First-principles data

Compound & System & Theory & Remark & Result \\
\hline
Ge(111), with one H on each top Ge atom & etch step (*Ge)GeF3 + HF(g) + NH3(g) → *GeH + GeF4(g) + NH3(g) (HF breaking the last Ge-Ge back bond, with NH3 as the proton's relay; once the site has reacted with 2 HF), 1.25 nm² cell & r²SCAN+rVV10 & this method missed its lab check on barriers; a higher saddle may lie on the way; a lower path may exist; may include the relief of strain in an etched pit; the saddle covers only a later part of the step; the saddle covers only part of the step & reverse activation energy relative to the adsorbed products 0.64 eV \\
otherwise clean (11$\bar{2}$0)-oriented GaN surface & reaction NH3(g) + H* → NH2* + H2(g) (exchange with a surface group; the molecule's H atom bonds to the surface group's H atom, and the rest of the molecule stays on the surface) at a surface Ga atom, 1.14 nm² simulation cell & ωB97M-V//r²SCAN+rVV10 & not checked against measurements; a higher saddle may lie on the way; the barrier may be largely the molecule's release from another site; the saddle covers only a later part of the step; the saddle covers only part of the step & reverse activation energy from the adsorbed products 0.13 eV \\